Calculated properties

r2SCAN ΔSCF on r2SCAN+rVV10 geometries run on dried a-SiO2 slab with a free OH coverage of 1.4 nm⁻² and strained Si exposed at the surface, C atom (bonded to H and 2 C, and to Si of the surface) of intact adsorbed MgCp2, adsorbed at an areal density of 0.69/nm² (remark: not checked against measurements; one small patch, and a learned potential made the glass; the surface is metastable, as it has a lower form; partly dissociated, with a bond stretched by over 18%; at best metastable, as a reacted form is lower) finished: C 1s binding energy shift relative to C bonded to H, 2 C and Mg in gas-phase MgCp2 = 0.73 eV, initial-state contribution to the C 1s core-level shift relative to C bonded to H, 2 C and Mg in gaseous MgCp2 = 1.42 eV, core-hole screening (final-state) term of the C 1s shift relative to C bonded to H, 2 C and Mg in gaseous bis(cyclopentadienyl)magnesium = -0.69 eV